Simulation summary

methylated amorphous SiO2 as a model for SiOCH, with 2.8 Si–CH3 nm⁻² and 1.4 OH nm⁻², reaction [C4H10O3Si]H* + RuO4 → [C4H10O3Si]ORuO2(OH)* at a full inhibitor layer of butyltrihydroxysilane (bound by Si(nBu)(OH)3 → SiC4H11O3* + H*; 2.8 per nm²), 1.45 nm² cell, gas at 10 Pa / transition-state theory on optB88-vdW//r2SCAN+rVV10 (remark: not checked against measurements; an unconfirmed saddle; one patch of a glass that a learned potential made; the slab may have a lower form; with estimated vibrations) / Arrhenius activation energy Ea with the adsorbed state as initial state, T = 250 °C 0.91 eV / decadic logarithm of the rate coefficient in s⁻¹ for reaction out of the adsorbed state at 250 °C 3.6 / log10 of the backward rate constant (s⁻¹) at 250 °C 2.5 / log₁₀ of the forward reaction rate per surface site (s⁻¹) at 250 °C, back reaction ignored -2.8